Computed values

DD-PBE0 on HSE06 geometries gives a Cᵢ center in gallium arsenide (GaAs) (charge +1, spin 1/2, about C2v symmetry, nucleus: As with 4 Ga at 2.43 to 2.46 Å, 5.55 Å from the atom with the most spin, mean of 4 alike) (remark: the isotropic part lacks core polarization) a ⁷⁵As isotropic hyperfine coupling constant a_iso of 19.5 MHz and a ⁷⁵As anisotropic hyperfine constant b (A∥ = a + 2b) of 4.61 MHz.